Simulation summary

| crystal | symmetry | functional | result |
|---|---|---|---|
| TiCo3B | Pm-3m | DFT-PBEsol | B_0 239 GPa |
| Tl2ZrCl4Br2 | C2/m | DFT-PBEsol | reciprocal of the direction-averaged inverse hole effective mass 1.366 mₑ; VRH shear modulus G 2.89 GPa; Young's modulus E in the Hill approximation 8.00 GPa; Poisson's ratio (Hill) 0.383; polycrystalline P-wave velocity 1.738 km s⁻¹; transverse elastic wave velocity in the polycrystal 0.755 km s⁻¹ |